| compound | space group | case | theory | remark | result |
|---|---|---|---|---|---|
| ZnHg4SSeTe3 | Cm, #8 | - | DFT-PBEsol | - | shear modulus (Hill average) 15.85 GPa; Young's modulus (Hill average) 42.71 GPa; Poisson's ratio (Hill average) 0.347; longitudinal speed of sound in a polycrystal 2.988 km/s; transverse speed of sound in a polycrystal 1.445 km/s; elastic Debye temperature 156.0 K |
| Al$_{5}$As$_{2}$Sb$_{3}$ | No. 119 | (001) in-plane biaxial strain of +1% | DFT-PBEsol | - | lowest optical phonon at the zone centre (negative if imaginary) 53.58 cm⁻¹; mean lattice thermal conductivity at 300 K 26.00 W/(m K); lattice thermal conductivity across the c axis at 300 K 29.96 W/(m K); mean lattice thermal conductivity at 300 K with a single isotope of each element 26.37 W/(m K) |
| ZnAgIn2Al6 | Amm2 | - | DFT (LDA) | - | volume 18.6 Å³/atom |
| potassium sodium indium bromide (KNaIn$_{2}$Br$_{4}$) | No. 10 | - | SCAN | doubtful: it includes the strain energy of another functional's geometry | energy of formation -1.37 eV/atom |
| Hf3SiO8 | P-43m | - | DFT-PBEsol | - | static permittivity 19.2 |
| Pb3ZrTi2O9 | P4mm | - | HISS | - | computed smallest direct gap 4.346 eV; hole mass (harmonic mean over directions) 0.519 m_e |
| LiSn2I5 | C2 | +2% uniaxial strain along [100], other dimensions held | PET-OMAD-S+D3(BJ) (machine-learned potential) | - | energy relative to the unstrained cell 1.264 meV/atom; uniaxial stress, positive in tension 0.565 GPa |
| barium silver antimonide (BaAgSb) | No. 187 | - | DFT-PBEsol | - | density of states within about 0.2 eV of the Fermi level 0.219 states/eV per atom; mean Fermi velocity 2.082 10⁵ m/s; shear modulus (Hill average) 26.97 GPa; Young's modulus (Hill average) 67.69 GPa; elastic constant C11 104.4 GPa; elastic constant C12 41.65 GPa |